| formula | symmetry | case | theory | remark | conduction-band effective mass [m_e] |
|---|---|---|---|---|---|
| tetragonal Na2PH | #107 | - | LDA | doubtful | 0.46 |
| hexagonal SnZnSe2 | #186 | - | r²SCAN | - | 0.40 |
| NaCl-type sodium bromide | - | +2% [110] uniaxial strain | rSCAN | - | 0.32 |
| tetragonal In7PSb6 | #119 | - | HSE06 | doubtful: the gap is so narrow that the bands may be inverted | 0.02 |